Compound, Space group, System, Functional, Result
InBi, I4/m, "neutral Bi vacancy, 24-atom cell, In-rich", PET-OMAD-S (machine-learned potential), formation energy 0.64 eV
Pb2CdS2Se, P1, "(010) surface, 4.2 Å film", GAM, calculated band gap 1.62 eV